compound	symmetry	case	theory	result
C₁₀H₆F₆N₂O₂	P1̄, triclinic	at 4 GPa	HSE06+D3(BJ)	calculated smallest direct gap 4.149 eV; hole mass (harmonic mean over directions) 2.836 m_e
Bi4 Cd5 Sr1	P3̄m1, trigonal	-	GGA-PBEsol	density of states within about 0.2 eV of the Fermi level 0.273 states/eV per atom